Compound; Space group; System; Functional; Remark; Result; experiment
MgCdZnS3; Imm2; -; DFT-HSE06; -; calculated band gap 3.1 eV; -
Ag1 Co2 Zr2; Immm; -; DFT-r2SCAN; -; magnetic moment 0.2 μB per atom; -
Co2SiGe2; P-3m1; -; DFT-HSE06; -; formation energy 0.0 eV per atom; -
Ir1 Mo1 O6 Ru1; P3m1; (0001) plane strained biaxially by +0.5%; DFT-r2SCAN; -; strain normal to the (0001) plane -0.381 %; -
alpha-Ga2O3; R-3c; +3% biaxial strain in the (10-10) plane; optB88-vdW; -; calculated band gap 1.7 eV; unstrained Ga2O3 (α, corundum, R-3c): band gap 5.1 eV
Ge1 Hf1 Se4; I41/a; +1.2% uniaxial strain parallel to [100]; DFT-r2SCAN; -; calculated band gap 0.0 eV; -
Li1 Na1 Rb2 Se2; P-4m2; -; PET-MAD-S 1.6 (machine-learned potential); without LO-TO splitting; highest zone-center phonon 281 cm⁻¹; -
Ba1 Ir1 P2 Rh1; I-4m2; -; PET-OMat-S (machine-learned potential); -; formation energy -0.9 eV per atom; -